formula	space group	functional	Pd 4d PDOS at EF (states/eV/Pd atom)	Au 5d PDOS at EF (states/eV/Au atom)
MgPd2Au5	Pbam	DFT-r2SCAN	0.15	0.075